When the (101) surface of Zr2V2C3 (C2/m) is calculated with DFT (r2SCAN), the surface energy is 2.3 J/m2.
When a (11$\bar{2}$2)-oriented GaCo$_3$Zr$_2$ surface (P6$_3$/mmc, no. 194) is calculated with DFT (r2SCAN), the surface energy is 2.1 J/m2.
We ran DFT (r2SCAN) on a (10$\bar{1}$2)-oriented ScBC surface (P6$_3$/mmc, no. 194) and found that its surface energy is 1.9 J/m2.
When a (100)-oriented ZnCd$_2$Se$_2$S surface (Imm2, no. 44) is calculated with DFT (r2SCAN), the surface energy is 0.4 J/m2.
When the (010) surface of BiNiTe (Pmn21) (no spin) is calculated with DFT (PBEsol), the surface energy is 0.4 J/m2.
We ran r2SCAN+rVV10 on the (3-1-21) surface of α-Si3N4 (P31c) (remark: may be polar) and found that its surface energy is 3.2 J/m2. Experiment gives Si3N4 (phase not stated) a mean surface energy of 1.8 J/m² (powder, clean, not oxidised).
When a (01$\bar{1}$2)-oriented MgBiO$_3$ surface (R3, no. 146) is calculated with DFT (r2SCAN) (remark: may be polar), the surface energy is 0.7 J/m2.
We ran DFT (r2SCAN) on the (0001) surface of AlSiS (R-3m) and found that its surface energy is 0.0 J/m2.
When a (0001)-oriented TiPdF$_6$ surface (R$\bar{3}$, no. 148) is calculated with DFT (r2SCAN), the surface energy is 0.5 J/m2.
We ran r2SCAN+rVV10 on the (112) surface of stolzite (WPbO$_4$) and found that its surface energy is 0.5 J/m2.
We ran DFT (r2SCAN) on a (20$\bar{2}$3)-oriented AuScSi surface (P$\bar{6}$m2, no. 187) and found that its surface energy is 1.5 J/m2.
We ran DFT (r2SCAN) on a (010)-oriented ZnCd$_2$O$_3$ surface (Imm2, no. 44) and found that its surface energy is 1.0 J/m2.